When Sc5HfAg4 [P4/mmm] is calculated with vdW-DF-cx, the DOS within ~0.2 eV of EF is 0.988 states/eV per atom. We ran r²SCAN on Cr7Ge [Pm-3] (+2% biaxial strain in the (111) plane) and found that its DOS within ~0.2 eV of EF is 0.771 states/eV per atom, its strain-induced change in total energy is 10.10 meV atom⁻¹ and its average in-plane stress (tensile positive) is 6.866 GPa. When ordered TiCoPdGa₀.₅Al₀.₅ [P4̄m2, No. 115] is calculated with HSE03, the DOS within ~0.2 eV of EF is 0.234 states/eV per atom, the spin polarization P close to the Fermi level is 59.77 % and the largest local magnetic moment (spin contribution) is 1.867 Bohr magnetons. When Cs₂VI₅Br [I4mm, No. 107] is calculated with DFT-LDA, the DOS within ~0.2 eV of EF is 0.870 states/eV per atom, the spin polarization P close to the Fermi level is 91.44 % and the largest local magnetic moment (spin contribution) is 1.227 Bohr magnetons.